Relaxed structures from a DFT study of interstitial Ag at the perfect screw dislocation in CdTe (F-43m)

They can include metastable forms and reference structures, such as a clean host or a free molecule. Learned potentials proposed many of the starting structures, and made any amorphous part.

The defect in the dipole's cell (AgCd288Te288), relaxed in r2SCAN:
577
Lattice="24.4714 -22.6404 2.3182 23.7863 22.6404 -2.3204 0 0 18.5481" pbc="T T T"
Te 14.302 10.775 -1.088
Cd 33.04 11.88 -0.873
Cd 30.334 8.116 -0.799
Cd 17.008 11.605 -0.813
Te 17.064 14.416 -0.825
Te 27.676 7.125 -0.67
Cd 22.309 7.973 -0.656
Te 30.357 10.944 -0.709
Te 22.33 10.808 -0.637
Cd 24.989 11.795 -0.607
Cd 19.658 15.497 -0.478
Cd 27.65 15.613 -0.498
Te 24.991 14.627 -0.442
Te 19.657 18.323 -0.163
Te 27.591 18.44 -0.202
Cd 22.288 19.327 -0.117
Te 2.28 -0.457 0.267
Cd 4.936 0.522 0.304
Cd 45.12 0.399 0.397
Cd 14.448 -3.309 0.476
Te 10.293 -0.433 0.519
Te 42.474 -0.625 0.559
Te 4.9 3.349 0.564
Cd 39.752 4.19 0.84
Cd 7.566 4.295 0.754
Te 7.573 7.131 0.804
Te 36.414 -4.184 0.968
Cd 37.129 0.361 0.974
Te 39.74 7.029 1.015
Cd 36.16 -6.983 1.13
Te 37.078 3.225 1.101
Cd 10.261 8.016 1.076
Cd 12.961 11.728 1.207
Te 12.944 3.24 1.288
Cd 34.38 8.084 1.287
Cd 11.929 -6.948 1.427
Cd 12.916 0.404 1.4
Te 15.627 6.985 1.364
Te 34.377 10.915 1.422
Cd 15.632 4.148 1.529
Cd 31.654 4.375 1.506
Te 31.686 7.194 1.506
Te 18.336 10.728 1.536
Te 9.255 -7.925 1.635
Te 34.357 -0.29 1.563
Cd 18.311 7.898 1.562
Cd 29.001 11.861 1.622
Te 11.932 -4.115 1.737
Te 20.991 3.234 1.712
Te 29.01 3.37 1.711
Te 23.661 7.057 1.667
Cd 26.321 8.044 1.651
Te 26.34 10.876 1.705
Cd 20.989 11.728 1.685
Cd 34.095 -3.062 1.801
Te 18.338 -0.581 1.83
Cd 23.646 4.225 1.761
Te 20.995 14.56 1.836
Te 29.004 14.691 1.804
Cd 20.991 0.405 1.936
Cd 28.986 0.548 1.898
Cd 23.647 15.556 1.89
Cd 6.464 -3.218 1.998
Te 26.357 -0.468 1.994
Cd 26.239 19.373 2.144
Te 23.588 18.38 2.204
Te 23.836 -4.285 2.43
Cd 26.471 -3.279 2.394
Te 31.71 -4.241 2.462
Cd 18.508 -3.362 2.495
Te 6.28 -0.43 2.606
Cd 0.921 0.479 2.607
Te 46.522 -0.509 2.679
Te 29.351 -7.99 2.835
Cd 23.956 -7.108 2.763
Te 15.86 -4.304 2.801
Cd 8.928 0.542 2.843
Te 21.329 -19.403 2.946
Cd 23.996 -18.426 2.861
Te 26.684 -11.784 2.946
Te 21.295 -8.073 2.851
Cd 32.04 -7.087 2.93
Cd 41.103 0.327 2.91
Te 24.003 -15.588 2.98
Cd 26.672 -14.624 2.98
Cd 21.307 -10.907 2.988
Cd 29.355 -10.834 3.022
Cd 43.747 4.163 2.955
Cd 18.635 -14.685 3.116
Cd 15.931 -7.12 3.115
Te 41.075 3.186 3.131
Te 8.92 3.365 3.084
Te 18.636 -11.849 3.165
Te 34.738 -11.779 3.238
Cd 37.801 -3.326 3.249
Te 37.463 -8.075 3.445
Te 38.368 -0.53 3.354
Cd 35.75 4.252 3.428
Te 11.602 7.053 3.421
Cd 38.408 8.019 3.353
Cd 13.27 -10.797 3.532
Cd 11.598 4.21 3.573
Te 35.726 7.092 3.567
Te 14.301 10.783 3.552
Te 13.263 -7.96 3.702
Cd 14.291 7.945 3.662
Cd 40.184 -7.299 3.757
Te 14.296 -0.662 3.838
Te 33.031 3.451 3.797
Cd 30.333 8.117 3.836
Cd 16.991 11.663 3.84
Cd 33.039 11.88 3.76
Cd 32.956 0.649 3.875
Te 16.964 3.183 3.872
Te 19.653 6.98 3.894
Te 30.357 10.944 3.926
Te 17.001 14.496 3.861
Cd 7.893 -7.003 3.978
Te 40.25 -4.497 4.038
Cd 19.632 4.145 4.018
Cd 27.653 4.297 4.027
Te 27.675 7.126 3.966
Cd 22.311 7.972 3.985
Te 22.331 10.806 4.006
Cd 24.991 11.794 4.032
Cd 16.943 0.339 4.106
Te 25.002 3.302 4.087
Cd 27.649 15.611 4.141
Cd 10.468 -3.167 4.179
Te 30.353 -0.403 4.223
Te 24.99 14.626 4.198
Cd 19.646 15.493 4.153
Te 7.823 -4.168 4.28
Te 22.358 -0.526 4.279
Cd 25.001 0.476 4.295
Te 27.593 18.438 4.436
Cd 42.807 -3.326 4.472
Te 19.575 18.324 4.508
Cd 22.234 19.318 4.538
Te 27.8 -4.247 4.741
Cd 22.494 -3.332 4.73
Te 19.852 -4.318 4.828
Cd 30.396 -3.187 4.755
Te 2.277 -0.458 4.904
Cd 4.934 0.52 4.942
Cd 45.146 0.417 5.027
Te 25.314 -8.035 5.093
Cd 27.978 -7.072 5.129
Cd 14.449 -3.309 5.114
Te 25.359 -19.332 5.168
Cd 28.026 -18.363 5.204
Cd 19.945 -7.138 5.165
Te 42.475 -0.579 5.2
Te 10.294 -0.432 5.156
Te 4.9 3.347 5.201
Te 28.033 -15.526 5.301
Cd 22.645 -14.674 5.303
Te 22.657 -11.835 5.304
Cd 25.324 -10.872 5.258
Te 33.467 -7.93 5.298
Te 19.974 -15.636 5.42
Cd 30.706 -14.569 5.429
Te 30.731 -11.725 5.355
Te 17.28 -8.072 5.425
Cd 7.566 4.295 5.391
Te 7.575 7.132 5.442
Cd 17.29 -10.903 5.493
Cd 33.418 -10.79 5.528
Cd 39.769 4.207 5.471
Te 39.746 7.044 5.649
Te 36.478 -4.237 5.745
Cd 37.079 0.524 5.679
Cd 10.263 8.018 5.713
Te 14.606 -11.785 5.821
Cd 36.182 -7.099 5.753
Te 37.062 3.345 5.764
Te 12.945 3.243 5.924
Cd 34.386 8.072 5.9
Cd 12.965 11.724 5.854
Cd 12.917 0.407 6.036
Te 15.629 6.99 6.002
Te 34.379 10.907 6.05
Cd 11.929 -6.948 6.062
Cd 31.662 4.367 6.124
Te 31.691 7.187 6.135
Te 34.341 -0.236 6.201
Cd 15.633 4.152 6.166
Cd 18.307 7.92 6.196
Te 18.327 10.753 6.173
Te 9.256 -7.926 6.27
Te 20.994 3.232 6.35
Te 29.014 3.371 6.343
Te 23.665 7.055 6.306
Cd 26.324 8.042 6.29
Te 26.342 10.875 6.342
Cd 20.987 11.738 6.322
Cd 29.003 11.859 6.259
Te 11.932 -4.115 6.373
Cd 34.125 -2.985 6.404
Cd 23.649 4.223 6.399
Te 29.005 14.689 6.44
Te 18.34 -0.581 6.468
Cd 28.988 0.552 6.525
Te 20.982 14.571 6.473
Cd 23.641 15.555 6.526
Cd 6.465 -3.218 6.635
Te 26.359 -0.466 6.628
Cd 20.994 0.403 6.576
Ag 40.174 -4.593 6.681
Te 23.58 18.38 6.835
Cd 26.234 19.372 6.775
Cd 26.459 -3.277 7.033
Te 23.83 -4.286 7.067
Te 31.772 -4.228 7.086
Cd 18.511 -3.362 7.134
Te 6.28 -0.431 7.242
Cd 0.918 0.472 7.243
Te 46.513 -0.513 7.317
Cd 23.956 -7.108 7.399
Te 15.862 -4.304 7.438
Cd 23.999 -18.42 7.496
Te 21.295 -8.072 7.487
Te 29.359 -7.981 7.468
Cd 8.928 0.542 7.48
Te 21.328 -19.391 7.577
Te 24.004 -15.584 7.616
Cd 26.674 -14.62 7.616
Te 26.687 -11.779 7.582
Cd 21.31 -10.904 7.624
Cd 32.048 -7.087 7.568
Cd 41.109 0.356 7.583
Cd 29.359 -10.828 7.658
Te 8.92 3.365 7.721
Cd 18.642 -14.677 7.751
Te 18.637 -11.843 7.802
Cd 15.932 -7.12 7.751
Te 41.079 3.208 7.77
Te 34.741 -11.774 7.877
Cd 37.898 -3.243 8.023
Te 38.358 -0.459 8.003
Cd 38.414 8.029 7.99
Te 37.474 -8.072 8.104
Cd 35.722 4.315 8.101
Te 11.602 7.054 8.059
Cd 13.27 -10.797 8.166
Cd 11.598 4.211 8.21
Te 35.719 7.141 8.214
Te 14.305 10.781 8.194
Te 13.263 -7.961 8.337
Cd 14.291 7.943 8.302
Te 33.02 3.465 8.437
Cd 33.044 11.874 8.391
Cd 40.172 -7.216 8.511
Te 14.296 -0.661 8.474
Cd 32.93 0.666 8.535
Te 16.963 3.186 8.509
Te 19.652 6.985 8.522
Cd 30.342 8.11 8.468
Cd 16.992 11.67 8.494
Cd 7.894 -7.003 8.614
Te 27.682 7.123 8.602
Cd 22.311 7.974 8.619
Te 22.331 10.809 8.639
Te 30.362 10.938 8.56
Te 17.003 14.498 8.556
Cd 16.942 0.341 8.742
Te 25.008 3.301 8.724
Cd 19.631 4.149 8.65
Cd 27.66 4.295 8.665
Cd 24.992 11.795 8.667
Cd 10.466 -3.168 8.815
Te 24.99 14.627 8.831
Cd 19.647 15.496 8.807
Cd 27.649 15.613 8.776
Te 7.822 -4.169 8.917
Te 22.366 -0.527 8.917
Te 30.341 -0.407 8.858
Cd 25.009 0.475 8.935
Te 27.587 18.438 9.07
Cd 42.743 -3.356 9.184
Te 19.613 18.323 9.163
Cd 22.257 19.324 9.185
Te 40.141 -4.478 9.341
Te 27.807 -4.247 9.368
Cd 22.5 -3.332 9.374
Cd 30.406 -3.195 9.372
Te 19.856 -4.316 9.467
Te 2.277 -0.459 9.54
Cd 4.934 0.52 9.578
Te 25.317 -8.032 9.729
Cd 14.449 -3.309 9.749
Cd 45.15 0.42 9.669
Te 25.354 -19.338 9.804
Cd 28.021 -18.367 9.841
Cd 19.949 -7.135 9.803
Cd 27.982 -7.071 9.766
Te 42.483 -0.58 9.845
Te 10.292 -0.433 9.793
Te 4.9 3.347 9.837
Cd 19.972 -18.469 9.915
Te 28.03 -15.53 9.937
Cd 22.649 -14.669 9.94
Te 22.659 -11.83 9.94
Cd 25.327 -10.869 9.894
Te 33.444 -7.946 9.941
Te 30.724 -11.73 9.993
Cd 7.566 4.296 10.028
Te 19.978 -15.629 10.057
Cd 30.703 -14.574 10.067
Cd 17.293 -10.897 10.131
Te 17.283 -8.066 10.062
Cd 39.773 4.222 10.119
Te 7.576 7.133 10.079
Cd 33.411 -10.807 10.172
Te 36.35 -4.243 10.305
Te 39.749 7.057 10.288
Cd 36.147 -7.117 10.4
Cd 37.07 0.569 10.352
Te 37.058 3.382 10.409
Cd 10.264 8.023 10.352
Te 14.609 -11.775 10.458
Cd 12.972 11.738 10.492
Te 12.944 3.242 10.561
Te 15.628 6.989 10.641
Cd 34.379 8.091 10.558
Cd 11.93 -6.949 10.698
Cd 12.915 0.406 10.673
Te 34.377 10.923 10.694
Cd 15.632 4.151 10.804
Cd 31.66 4.371 10.775
Te 31.689 7.191 10.778
Cd 18.309 7.908 10.832
Te 18.335 10.739 10.81
Te 9.258 -7.93 10.903
Te 34.329 -0.202 10.852
Te 23.667 7.056 10.939
Cd 26.327 8.042 10.923
Cd 29.008 11.857 10.893
Te 11.933 -4.116 11.008
Te 20.995 3.231 10.98
Te 29.015 3.368 10.984
Cd 23.65 4.224 11.034
Te 26.346 10.874 10.975
Cd 20.991 11.732 10.961
Cd 34.052 -2.938 11.054
Te 18.34 -0.58 11.103
Te 20.997 14.562 11.11
Te 29.009 14.688 11.072
Cd 20.994 0.402 11.208
Cd 28.996 0.548 11.174
Cd 23.649 15.557 11.163
Cd 6.46 -3.219 11.271
Te 26.366 -0.468 11.269
Cd 26.236 19.373 11.417
Te 23.586 18.38 11.484
Te 23.848 -4.281 11.706
Te 31.737 -4.237 11.727
Cd 26.485 -3.279 11.676
Cd 18.509 -3.361 11.77
Te 6.278 -0.432 11.88
Cd 0.925 0.477 11.881
Cd 23.962 -7.103 12.037
Te 46.523 -0.507 11.955
Cd 24.001 -18.419 12.134
Te 21.3 -8.067 12.124
Te 29.354 -7.981 12.108
Te 15.861 -4.302 12.075
Cd 8.926 0.541 12.117
Te 21.33 -19.388 12.217
Te 26.685 -11.779 12.22
Cd 32.045 -7.093 12.222
Cd 41.094 0.343 12.222
Te 24.004 -15.583 12.253
Cd 26.674 -14.619 12.254
Cd 21.314 -10.899 12.261
Cd 29.356 -10.828 12.297
Cd 18.647 -14.67 12.389
Te 18.641 -11.836 12.439
Cd 15.932 -7.118 12.389
Te 41.078 3.202 12.407
Te 8.919 3.364 12.357
Te 34.745 -11.77 12.518
Cd 37.838 -3.287 12.513
Te 38.352 -0.487 12.615
Cd 38.415 8.033 12.632
Te 37.469 -8.059 12.737
Te 11.602 7.053 12.695
Cd 13.272 -10.793 12.805
Cd 11.597 4.21 12.847
Cd 35.725 4.316 12.765
Te 14.298 10.788 12.835
Te 35.721 7.144 12.86
Cd 14.289 7.95 12.939
Te 13.264 -7.956 12.975
Cd 33.041 11.879 13.037
Te 14.295 -0.662 13.111
Te 16.963 3.182 13.145
Te 33.02 3.471 13.086
Cd 30.338 8.114 13.11
Cd 16.985 11.676 13.113
Te 17.013 14.501 13.147
Cd 40.141 -7.124 13.165
Cd 7.898 -7.007 13.248
Cd 32.942 0.67 13.217
Te 19.66 6.969 13.152
Te 27.679 7.125 13.24
Te 30.359 10.942 13.2
Cd 19.634 4.136 13.285
Cd 27.657 4.297 13.302
Cd 22.314 7.971 13.255
Te 22.338 10.804 13.276
Cd 24.997 11.792 13.301
Cd 10.47 -3.168 13.449
Cd 16.942 0.337 13.379
Te 25.005 3.302 13.36
Cd 19.65 15.509 13.429
Cd 27.658 15.611 13.41
Te 7.827 -4.171 13.548
Te 30.353 -0.408 13.507
Te 25 14.623 13.464
Te 22.362 -0.524 13.552
Cd 25.005 0.476 13.569
Te 27.604 18.437 13.7
Te 40.128 -4.348 13.759
Cd 42.76 -3.316 13.803
Te 19.583 18.325 13.79
Cd 22.224 19.323 13.82
Te 27.827 -4.24 14.017
Cd 22.498 -3.33 14.003
Cd 30.436 -3.193 14.045
Te 19.855 -4.315 14.101
Te 2.276 -0.458 14.18
Cd 4.933 0.52 14.217
Cd 45.157 0.43 14.305
Te 25.359 -19.334 14.441
Te 25.32 -8.029 14.368
Cd 19.949 -7.134 14.439
Cd 27.984 -7.066 14.409
Cd 14.448 -3.309 14.388
Te 10.292 -0.434 14.429
Cd 28.026 -18.365 14.477
Cd 25.329 -10.867 14.533
Te 42.492 -0.551 14.486
Te 4.899 3.347 14.475
Cd 19.968 -18.469 14.555
Te 28.031 -15.528 14.575
Cd 22.651 -14.668 14.578
Te 22.661 -11.829 14.578
Te 30.723 -11.73 14.63
Te 33.442 -7.946 14.585
Te 19.979 -15.628 14.694
Cd 30.704 -14.573 14.704
Te 17.284 -8.065 14.699
Cd 7.566 4.294 14.666
Te 7.575 7.131 14.715
Cd 17.295 -10.895 14.769
Cd 33.409 -10.803 14.811
Cd 39.779 4.218 14.757
Te 36.378 -4.261 14.91
Te 39.751 7.055 14.925
Cd 36.149 -7.108 15.046
Cd 37.138 0.54 15.012
Cd 10.263 8.02 14.989
Te 14.61 -11.772 15.097
Te 37.073 3.358 15.052
Cd 12.961 11.764 15.13
Te 12.944 3.24 15.197
Cd 34.38 8.086 15.205
Cd 11.93 -6.948 15.337
Cd 12.915 0.405 15.309
Te 15.628 6.985 15.274
Te 34.377 10.919 15.336
Cd 15.631 4.148 15.439
Cd 31.656 4.375 15.421
Te 31.687 7.195 15.418
Te 18.346 10.719 15.415
Te 9.256 -7.926 15.545
Te 34.371 -0.189 15.512
Cd 18.314 7.892 15.457
Cd 29.004 11.859 15.533
Te 11.931 -4.115 15.647
Te 20.993 3.231 15.622
Te 29.011 3.371 15.621
Te 23.664 7.055 15.579
Cd 26.324 8.043 15.563
Te 26.343 10.875 15.616
Cd 20.991 11.739 15.59
Te 18.339 -0.581 15.741
Cd 23.648 4.223 15.672
Te 21.001 14.568 15.735
Te 29.006 14.69 15.715
Cd 34.171 -2.924 15.806
Cd 20.993 0.402 15.847
Cd 28.989 0.552 15.81
Cd 23.654 15.553 15.792
Cd 6.474 -3.218 15.904
Te 26.359 -0.465 15.904
Cd 26.257 19.377 16.042
Te 23.61 18.38 16.092
Te 23.836 -4.283 16.339
Cd 38.807 -3.528 16.278
Cd 26.467 -3.277 16.304
Te 31.803 -4.213 16.383
Cd 18.51 -3.362 16.406
Te 6.281 -0.432 16.517
Cd 0.917 0.473 16.521
Te 46.515 -0.509 16.596
Te 29.364 -7.972 16.746
Cd 23.959 -7.105 16.674
Te 15.862 -4.303 16.712
Cd 24.008 -18.412 16.771
Te 21.298 -8.068 16.761
Cd 8.928 0.54 16.754
Te 21.338 -19.379 16.853
Te 24.008 -15.577 16.891
Cd 26.678 -14.614 16.891
Te 26.691 -11.774 16.857
Cd 21.313 -10.901 16.898
Cd 29.362 -10.819 16.935
Cd 32.056 -7.076 16.871
Cd 41.073 0.366 16.871
Cd 18.648 -14.672 17.027
Cd 15.932 -7.119 17.026
Te 41.093 3.214 17.047
Te 8.919 3.364 16.995
Te 18.641 -11.838 17.076
Te 34.743 -11.776 17.153
Te 38.441 -0.69 17.156
Te 11.599 7.048 17.332
Cd 38.414 8.024 17.27
Cd 13.271 -10.794 17.445
Te 37.467 -8.049 17.387
Cd 35.736 4.291 17.407
Cd 11.597 4.206 17.484
Te 35.724 7.121 17.5
Te 13.263 -7.958 17.613
Cd 14.287 7.941 17.572
Cd 40.181 -7.127 17.748
Te 14.295 -0.662 17.748
Te 33.02 3.469 17.726
Te 16.963 3.183 17.782
Te 19.651 6.979 17.797
Cd 7.895 -7.003 17.889
Cd 32.942 0.668 17.852
Cd 19.631 4.145 17.925
Cd 27.655 4.296 17.941
Cd 16.942 0.339 18.016
Te 25.003 3.302 17.999
Cd 10.467 -3.168 18.09
Te 30.344 -0.402 18.139
Te 7.823 -4.168 18.191
Te 22.36 -0.525 18.191
Cd 25.004 0.476 18.207
Cd 42.63 -3.456 18.443
Te 40.045 -4.471 18.543
Te 27.805 -4.246 18.643
Cd 22.497 -3.332 18.643
Cd 30.405 -3.192 18.648
Te 19.854 -4.317 18.739
Te 25.316 -8.031 19.005
Cd 27.981 -7.071 19.043
Te 25.357 -19.336 19.08
Cd 28.023 -18.365 19.115
Cd 19.947 -7.137 19.077
Cd 19.982 -18.466 19.195
Te 28.032 -15.528 19.212
Cd 22.652 -14.667 19.216
Te 22.66 -11.829 19.216
Cd 25.328 -10.868 19.17
Te 33.469 -7.935 19.22
Te 19.981 -15.626 19.333
Cd 30.705 -14.57 19.339
Te 30.728 -11.727 19.266
Te 17.282 -8.069 19.336
Cd 17.293 -10.9 19.406
Cd 33.414 -10.79 19.439
Te 14.609 -11.78 19.734
